* amorphous SiO2 with 4.1 OH per nm², band of the symmetric N-C stretch of CH3 bonded to N (one mode per cell) at the reacting site before the step O-H* + O-SiMe2(NMe2)* → (O)2SiMe2* + HNMe2 (earlier: SiMe2(NMe2)2 binds at O-H and loses NMe2 as HNMe2), 1.5 nm² cell: rev-vdW-DF2 (remark: such values missed their lab check in r2SCAN+rVV10; one small patch, and a learned potential made the glass) vibrational frequency in the harmonic approximation 936 cm-1